Computed values

Within DFT-HSE06, Ag6SeSF2 [P1] is found to have a calculated band gap E_g of 1.3 eV.

Fe4Sr2CP3 [Amm2] was studied in DFT-r2SCAN, where its calculated band gap E_g equals 0.0 eV.